Calculated properties

Q: What does MPB, on r²SCAN+rVV10 with the gap of HSE06 give for Cs2Se3Si [C2/m, monoclinic]?
A: The shortest wavelength at which a waveguide's dispersion is anomalous is 804 nm.

Task: estimate the MPB, on r²SCAN with the gap of HSE06 result for magnesium cadmium telluride (Mg2CdTe3) [Cmc21, orthorhombic].
Answer: shortest wavelength at which a waveguide's dispersion is anomalous 834 nm

Q: What does MPB, on r²SCAN+rVV10 with the gap of HSE06 give for calcium lead telluride (CaPbTe2) [R-3m, rhombohedral]?
A: The shortest wavelength at which a waveguide's dispersion is anomalous is 767 nm.

Q: What does MPB, on r²SCAN+rVV10 with the gap of HSE06 give for ordered ZnSe0.25S0.75 [R3m, rhombohedral]?
A: The shortest wavelength at which a waveguide's dispersion is anomalous is 678 nm.

Task: estimate the MPB, on r²SCAN with the gap of HSE06 result for rhombohedral sodium niobium oxide [R3c, rhombohedral].
Answer: shortest wavelength at which a waveguide's dispersion is anomalous 675 nm

Task: estimate the MPB, on r²SCAN with the gap of HSE06 result for diamond cubic silicon [Fd-3m, cubic] (remark: the shortest wavelength that was tried).
Answer: shortest wavelength at which a waveguide's dispersion is anomalous 1207 nm